First-principles data

| compound | symmetry | functional | result |
|---|---|---|---|
| cadmium nickel tin oxide (CdNiSnO₄) | Imma | r²SCAN+U | EFG V_zz (Cd) -2.66 ×10²¹ V/m²; asymmetry parameter of the electric field gradient at Cd 0.69; EFG V_zz (Ni) 3.39 ×10²¹ V/m²; asymmetry parameter of the electric field gradient at Ni 0.08; Ni quadrupolar coupling magnitude 13.3 MHz; highest Ni NQR frequency 6.64 MHz |
| strontium bismuth phosphide (Sr₄BiP₂) | I4̄2d | r²SCAN+rVV10 | intraband plasma frequency 1.69 eV; RMS Fermi velocity 1.91 ×10⁵ m/s; λ × ρ_0 38.3 ×10⁻¹⁶ Ω m²; lowest plasma frequency ω_p 1.62 eV; largest principal value of ω_p 1.73 eV; electrical resistivity times electron mean free path (ρ·λ) for transport along the best axis 37.1 ×10⁻¹⁶ Ω m² |
| nickel selenide (Ni₃Se₈) | R3̄ | DFT (r2SCAN) | average Bader charge of Ni 0.58 e; average Bader charge of Se -0.22 e |
| Fe-Ga-Al compound Fe₅Ga₂Al | I4/mmm | DFT (r2SCAN) | average Bader charge of Fe -0.23 e; average Bader charge of Ga -0.14 e; average Bader charge of Al 1.43 e |